Computed values

Task: estimate the PET-OMat-S (machine-learned potential) result for Ag1 Al1 Cd1 Mn1 O4 in #82.
Answer: atomic volume 14.2 Å^3/atom

Q: What does DFT (PBEsol) give for O2 S1 Sc1 Y1 in #99?
A: The θ_D from elastic constants is 395.8 K.